DFT results

- bare α-Al2O3(0001), As atom (bonded to 3 H, and to Al of the surface) of intact adsorbed AsH3, coverage 0.73 per nm²: r2SCAN+rVV10 arsenic–hydrogen bond length 1.50 Å, d(As–Al_surf) 2.56 Å, Δz above the uppermost heavy atom of the adsorbate-free surface 2.8 Å